DFT results

Compound	Symmetry	Functional	Real part ε_1 of the complex permittivity for 633 nm light	Imaginary dielectric function ε_2(633 nm)
monoclinic Sr2Pt2Ag	C2/c	r2SCAN meta-GGA	2.3	12
cubic TiNb2Pd	F-43m	r2SCAN meta-GGA	-16	54
BaAg3Ga2	C2/m	r2SCAN meta-GGA	-12	13
Nb14MoRh	P4/mmm	r2SCAN meta-GGA	-7.9	28
tetragonal TaPt9Zn2	P4/mmm	r2SCAN meta-GGA	10	41
tetragonal La2Pt2Te	I4/mmm	r2SCAN+rVV10	2.9	15
orthorhombic LaRu2Ga5	Immm	r2SCAN meta-GGA	-2.6	16
rhombohedral Ga6Ge5	R-3c	r2SCAN meta-GGA	11	51